Calculated properties

When Y4Sb3S (Pmm2, orthorhombic) (on the lattice of Y4Sb3Se) is calculated with r2SCAN+rVV10, the DOS within ~0.2 eV of EF is 0.344 states/eV per atom.
When NbWRe2Te8 (Pmm2, orthorhombic) is calculated with r2SCAN+rVV10, the volume per atom is 25.8 Å³ per atom.
We ran optPBE-vdW on Hf3ZrPd4Ge4 (Cm) and found that its DOS within ~0.4 eV of EF is 0.265 states/eV per atom.
We ran PBEsol+DMFT on Au2Co2TeO6 (C2/m, monoclinic) (+4.5% biaxial strain in the (010) plane) and found that its maximum PM-phase persistent d-shell moment is 2.882 Bohr magnetons and its maximum short-time (τ = 0) d-shell moment is 2.905 Bohr magnetons.